rev-vdW-DF2 gives Hg substituting for Al (11-fold site) in δ-Al3Ni2 (P-3m1) (1 in 18) a density of states within about 0.4 eV of the Fermi level of 0.309 states/eV per atom.
HISS gives monoclinic ordered Zr₀.₅Ti₀.₅SeTe (No. 6) a density of states within about 0.4 eV of the Fermi level of 0.159 states/eV per atom.
r²SCAN+D3(BJ)-ATM predicts that a neutral H interstitial in Ti5Ge3 (Fmmm) (32-atom cell) has a density of states within about 0.4 eV of the Fermi level of 0.923 states/eV per atom.
rev-vdW-DF2 gives cubic Rh₈Al₇Sb (No. 227) (well-separated dopants) a density of states within about 0.4 eV of the Fermi level of 0.566 states/eV per atom.
DFT (LDA) gives NbTe2 (P-6m2) a density of states within about 0.4 eV of the Fermi level of 0.792 states/eV per atom.
GFN1-xTB (tight binding) predicts that Se substituting for S (next to 1 Ca and 3 Mo) in CaMo6S8 (R-3) (1 in 16) has a density of states within about 0.4 eV of the Fermi level of 0.694 states/eV per atom.
AM05 predicts that D022 VAl₃ (No. 139) (remark: doubtful: the average over energy may be far from the value at the Fermi level itself, and can even change the other way) has a density of states within about 0.4 eV of the Fermi level of 0.299 states/eV per atom.
DFT (PBEsol) gives neutral Fe on the Hf site (FeHf) in cubic MgHfFe₄ (No. 216) (24-atom supercell) a density of states within about 0.4 eV of the Fermi level of 0.855 states/eV per atom, a spin polarisation near the Fermi level of 5.25 %, a net spin moment of the cell of 26.59 μB and a largest spin moment on one atom of 2.595 μB.
hybrid DFT (HSE06) gives neutral Pd on the Fe site (PdFe) in tetragonal WFePd₆ (No. 123) (32-atom supercell) a density of states within about 0.4 eV of the Fermi level of 0.271 states/eV per atom, a spin polarisation near the Fermi level of 10.78 %, a net spin moment of the cell of 14.23 μB and a largest spin moment on one atom of 3.863 μB.
DFT (r2SCAN) gives ε-Fe₅Al₈ a density of states within about 0.4 eV of the Fermi level of 0.354 states/eV per atom, a spin polarisation near the Fermi level of -32.93 % and a largest spin moment on one atom of 2.190 μB.
DFT (r2SCAN) gives rhombohedral SrMg₉Y₂ (No. 166) a density of states within about 0.4 eV of the Fermi level of 0.759 states/eV per atom.
r²SCAN+D3(BJ)-ATM predicts that a neutral N vacancy (VN) in trigonal Zr₃InCN (No. 164) (36-atom supercell) has a density of states within about 0.4 eV of the Fermi level of 0.360 states/eV per atom.